nickel silicide (NiSi) (Pnma, No. 62), niobium atoms randomly occupying nickel lattice sites, 3.1 per 100 lattice sites, or 6% of the Ni sites by PBEsol => typical distance from Nb to the nearest Nb 4.21 Å, typical distance from Nb to the nearest Ni 2.68 Å, typical distance from Nb to the nearest Si 2.45 Å, typical distance from Ni to the nearest Ni 2.63 Å, typical distance from Ni to the nearest Si 2.27 Å, typical distance from Si to the nearest Si 2.63 Å